{"compound": "amorphous MoO3 surface (4.1 OH nm⁻²) representing the native oxide on Mo relative to the amorphous SiO2 surface (4.1 OH nm⁻²)", "system": "initial uptake of HfCl4 after the inhibitor butylphosphonic acid (100 Pa; a full layer wherever it stays), precursor pressure of 10 Pa", "method": "transition-state theory on ωB97M-V//r2SCAN+rVV10 (no better than guessing on published processes)", "remark": "r2SCAN+rVV10 missed its lab check on sticking probabilities; first steps on ideal surfaces, not a film's selectivity; one patch of a glass that a learned potential made; the slab has a lower form; this approach missed its lab check on selectivity; uptake on SiO2 may be too high; uptake on oxidised Mo is rough", "log10 of the uptake rate on oxidised Mo over that on SiO2 (150 °C)": 0.0, "log10 of the uptake rate on oxidised Mo over that on SiO2 (250 °C)": 0.0, "log10 of the uptake rate on oxidised Mo over that on SiO2 (350 °C)": 0.0}